Computed values

* gaseous GaCp3, name: tris(cyclopentadienyl)gallium: G0W0@ωB97X-D3(BJ)//ωB97X-D3(BJ) (remark: not checked against measurements) binding energy of occupied level 2 counted down from the HOMO, degenerate levels counted once 8.6 eV, binding energy of occupied level 3 counted down from the HOMO, degenerate levels counted once 8.8 eV, binding energy of occupied level 4 counted down from the HOMO, degenerate levels counted once 10.0 eV, binding energy of occupied level 5 counted down from the HOMO, degenerate levels counted once 12.1 eV, binding energy of occupied level 6 counted down from the HOMO, degenerate levels counted once 12.8 eV, binding energy of occupied level 7 counted down from the HOMO, degenerate levels counted once 13.2 eV